First-principles data

Compound  Case  Method  Remark  Initial-state C 1s binding-energy shift caused by the defect (one atom 2.4 Å from the defect's centre, the higher in value of 2 sorts there) [eV]  Initial-state Si 2p binding-energy shift caused by the defect (one atom 2.4 Å from the defect's centre) [eV]  Initial-state Si 2p binding-energy shift caused by the defect (one atom 2.5 Å from the defect's centre) [eV]  Initial-state Si 2p binding-energy shift caused by the defect (one atom 2.9 Å from the defect's centre) [eV]  Initial-state N 1s binding-energy shift caused by the defect (one atom 2.9 Å from the defect's centre) [eV]  Initial-state C 1s binding-energy shift caused by the defect (one atom 3.2 Å from the defect's centre) [eV]
nitrided SiO₂ film on the polar 4H-SiC surfaces  interstitial H (charge -1; 2.1 Å into the 4H-SiC from the interface at the C face (000-1) of 4H-SiC; nearest its centre are H at 0.0 Å, C at 1.1 Å and C at 1.9 Å) in a stack  PBEsol on HSE06 geometries  atoms' shifts narrowly missed their lab check; one small model of the interface  -0.51  -0.78  -0.76  -0.39  -0.28  -0.54